## Pb₅Al₂₇Mn₁₀Ti₅ in P4mm
r2SCAN meta-GGA results
remark: the magnetic order is undecided
magnetic moment: 0.1 μB/atom

## GaY₂I₂ in R3̄m
optB86b-vdW results
formation energy per atom: -1.1 eV/atom